r2SCAN+rVV10 run on acetic acid adsorbed on bare Ir(111), coverage 0.98 per nm², intact finished: shortest adsorbate–surface O–Ir distance = 2.14 Å, largest change in C–O bond distance upon adsorption = -0.052 Å, largest change in O–H bond distance upon adsorption = 0.036 Å, largest Δr(C–C) upon adsorption = -0.007 Å